Simulation summary

compound & symmetry & case & functional & remark & electron affinity [eV] \\
\hline
zinc metatitanate (ZnTiO$_3$) & Cmc2$_1$ & (010) surface, 13.7 Å film & PBEsol & - & 3.9 \\
BaTeSe2 & C2/c & (001) surface, 3.6 Å film & rVV10 & - & 3.5 \\
CsGdTe4 & P4/nbm & (100) surface, 6.8 Å film & PBEsol & - & 3.9 \\
SnHgS$_2$ & P-3m1 & (11-20) surface, 9.1 Å film & PBEsol & - & 4.9 \\
Mg$_3$S$_2$Se & Immm & (010) surface, 7.9 Å film & TASK & - & 0.8 \\
divanadium trisulfide (V$_2$S$_3$) & R-3c & (10-11) surface, 4.6 Å film & r2SCAN & doubtful & 5.0 \\
AlBAs2 & R3m & (11-20) surface, 7.3 Å film & LDA & - & 4.6 \\
ScBi$_4$SbTe$_9$ & Cm & sheet, 1 layer & r²SCAN+D3(BJ) & doubtful & 4.3 \\
CaMnCl4 & - & Al-for-Mn substitution (Al_Mn) in a sheet, 1 in 6 & HSE06 & - & 2.9 \\
ScInS$_3$ & P2$_1$/m & sheet, 1 layer & r²SCAN+D3(BJ) & - & 4.6 \\
ordered Ga$_{0.5}$Al$_{0.5}$Se$_{0.5}$S$_{0.5}$ & P3m1 & sheet, 4 layers & N12-SX & doubtful & 3.1 \\
orthorhombic antiperovskite Sr$_3$SiO & - & (100) surface, 7.1 Å film & r2SCAN & - & 1.7 \\
ScSiSe3 & R-3 & sheet, 4 layers & r²SCAN+D3(BJ) & - & 4.9 \\
ordered ZrS$_{0.5}$Se$_{1.5}$ & Pmn2$_1$ & sheet, 2 layers & r²SCAN+D3(BJ) & doubtful & 5.2 \\
ordered PtS$_{1.5}$Se$_{0.5}$ & - & tellurium atom occupying a sulfur lattice site (site 1 of 3) in a sheet, 5.56% Te & HSE06 & doubtful & 4.2 \\
ordered In$_{0.6}$Al$_{0.4}$As$_{0.8}$Sb$_{0.2}$ & Imm2 & (100) surface, 8.5 Å film & HSE06 & - & 3.8 \\
Ba$_5$Sb$_4$ & Cmce & (001) surface, 13.5 Å film & r2SCAN & - & 1.7 \\
ordered BeHg$_{0.5}$Zn$_{0.5}$Se$_2$ & Cm & (010) surface, 9.7 Å film & HSE06 & - & 3.6 \\
RhSbS3 & P21/m & sheet, 2 layers & LDA & - & 5.0 \\
ordered In$_{0.5}$Ga$_{0.5}$Sb & Pmn2$_1$ & (100) surface, 11.1 Å film & r2SCAN & - & 3.9 \\
MgPb$_2$Se$_3$ & P-3m1 & (10-10) surface, 7.2 Å film & HSE12 & - & 3.5 \\
cesium strontium chloride (CsSrCl$_3$) & P4/mbm & (100) surface, 11.6 Å film & r²SCAN+D3(BJ) & - & 1.7 \\
Pb$_4$SnS$_5$ & I4/m & (110) surface, 13.1 Å film & r2SCAN & - & 3.1 \\
Ba4SbTe2Br & I4/mmm & (100) surface, 6.9 Å film & LDA & - & 2.7 \\
In5N2As2Sb & R3m & (11-20) surface, 4.0 Å film & r2SCAN & - & 3.7 \\
silicon(II) sulfide (SiS) & Cmc2$_1$ & sheet, 1 layer & r²SCAN+D3(BJ) & - & 4.7 \\
MgBeSn$_2$As$_4$ & I-4 & (100) surface, 14.4 Å film & HISS & - & 3.5 \\
ordered Ba$_{0.5}$Sr$_{0.5}$Te & P4/mmm & (110) surface, 17.0 Å film & r2SCAN & - & 2.4 \\
HgPb$_2$Br$_4$ & C2/m & (001) surface, 7.2 Å film & r2SCAN & - & 4.5 \\
α-PbO2-type magnesium difluoride & - & (010) surface, 11.1 Å film & HSE06 & - & 1.6 \\
Lu2Si2O7 & P21/c & (010) surface, 15.9 Å film & HISS & - & 1.9 \\
silicon monoarsenide (SiAs) & - & sheet & HISS+SOC & - & 3.4 \\